| Formula | Space group | System | Functional | Remark | Result |
|---|---|---|---|---|---|
| RuAl | Pm-3m | step along [1-10] on the (110) surface, unreconstructed, one layer high, from the vicinal (2 2 -1) surface with terraces 6.0 Å wide, second lowest-energy edge termination in PBEsol at midway chemical potentials, whose least coordinated atom is Ru with 7 neighbours, with 0.5 fewer Al atoms per period than the crystal and its terraces would have | r2SCAN+rVV10 on rescaled PBEsol geometries | run without spin, though a magnetic state lies lower; such dipoles came out smaller than the few measured ones | step dipole moment per repeat unit (positive when it reduces the work function) -0.002 D |
| gas-phase dipolar dissociation e⁻ + CuCl(OH2) → CuCl⁻ + H2O⁺ + e⁻ | - | - | PBE0-D3(BJ)//ωB97X-D3(BJ) | not checked against measurements | reaction threshold energy from thermochemistry at 0 K 12.17 eV |